{"formula": "Y4Rh3Bi8", "sg": "P-4m2", "case": "neutral Rh-on-Bi antisite (site 3 of 4), 30-atom cell, from the pure elements", "xc": "r2SCAN+SOC", "remark": "doubtful: it includes the strain energy of another functional's geometry", "formation energy [eV]": 1.95}
{"formula": "CeNiB4", "sg": "I4/mmm", "case": "neutral boron vacancy defect (4-fold site), 24-atom simulation cell, with respect to the elemental phases", "xc": "mBEEF", "remark": "doubtful: it includes the strain energy of another functional's geometry", "formation energy [eV]": 2.84}